bare RuO2(110), ordered monolayer of the sulfonic acid C4H10O3S (R-SO3H → RSO3* + H*, R = butyl, H* on a surface anion), 3.4 molecules per nm², 2 per cell by r²SCAN+rVV10 on rev-vdW-DF2 geometries (remark: not checked against measurements; r2SCAN+rVV10's magnetism here may be an artefact) => bare-surface work function Φ0 5.62 eV
clean Cu(100), ordered monolayer of the alcohol C4H10O (R-OH → RO* + ½ H2, R = butyl), 5.26 molecules/nm², 2 per cell by optB88-vdW on rev-vdW-DF2 geometries (remark: not checked against measurements; noisy by about 0.05 eV) => bare-surface work function Φ0 4.83 eV
clean Ni(111), ordered monolayer of the phosphonic acid C8H19O3P (R-PO(OH)2 → RPO3H* + ½ H2, R = octyl), 4.81 molecules/nm², 1 per cell by optB88-vdW on rev-vdW-DF2 geometries (remark: not checked against measurements; noisy by about 0.05 eV) => bare-surface work function Φ0 5.39 eV
clean RuAl(110) surface, ordered monolayer of the thiol C2H6S (R-SH → RS* + ½ H2, R = ethyl), 3.99 molecules/nm², 1 per cell by optB88-vdW on rev-vdW-DF2 geometries (remark: not checked against measurements; r2SCAN+rVV10's magnetism here may be an artefact; noisy by about 0.05 eV) => bare-surface work function Φ0 4.92 eV
bare Pt(111), ordered monolayer of the phosphonic acid C12H27O3P (R-PO(OH)2 → RPO3* + H2, R = dodecyl), 3.75 molecules per nm², 1 per cell by optB88-vdW on rev-vdW-DF2 geometries (remark: not checked against measurements; noisy by about 0.05 eV) => bare-surface work function Φ0 6.00 eV
clean Al(111), ordered monolayer of the phosphonic acid C8H19O3P (R-PO(OH)2 → RPO3* + H2, R = octyl), 4.15 molecules/nm², 2 per cell by rev-vdW-DF2 (remark: not checked against measurements) => bare-surface work function Φ0 4.23 eV
clean Ir(111), ordered monolayer of the phosphonic acid C12H24F3O3P (R-PO(OH)2 → RPO3H* + ½ H2, R = 12,12,12-trifluorododecyl), 3.14 molecules/nm², 1 per cell by r²SCAN+rVV10 on rev-vdW-DF2 geometries (remark: not checked against measurements) => bare-surface work function Φ0 5.64 eV
bare CoSi2(111), ending in a Si-Co-Si trilayer, ordered monolayer of the thiol C10H5F17S (R-SH → RS* + ½ H2, R = 1H,1H,2H,2H-perfluorodecyl), 2.34 molecules/nm², 2 per cell by optB88-vdW on rev-vdW-DF2 geometries (remark: not checked against measurements; noisy by about 0.05 eV) => bare-surface work function Φ0 5.32 eV
clean NiAl(110) surface, ordered monolayer of the phosphonic acid C4H11O3P (R-PO(OH)2 → RPO3* + H2, R = butyl), 3.46 molecules/nm², 2 per cell by optB88-vdW on rev-vdW-DF2 geometries (remark: not checked against measurements; noisy by about 0.05 eV) => bare-surface work function Φ0 4.89 eV
clean Mo(110), ordered monolayer of the carboxylic acid C12H22O2 (R-COOH → RCOO* + ½ H2, R = undec-10-enyl), 4.09 molecules/nm², 2 per cell by r²SCAN+rVV10 on rev-vdW-DF2 geometries (remark: not checked against measurements) => bare-surface work function Φ0 4.77 eV
bare tetragonal W2N(001), of the β-Mo2N type, ordered monolayer of the thiol C18H38S (R-SH → RS* + ½ H2, R = octadecyl), 5.46 molecules/nm², 1 per cell by optB88-vdW on rev-vdW-DF2 geometries (remark: not checked against measurements; noisy by about 0.05 eV) => bare-surface work function Φ0 4.23 eV
clean Ti(0001), ordered monolayer of the amine C4H11N (R-NH2 → RNH2*, R = butyl), 5.39 molecules/nm², 2 per cell by rev-vdW-DF2 (remark: not checked against measurements; r2SCAN+rVV10's magnetism here may be an artefact) => bare-surface work function Φ0 4.59 eV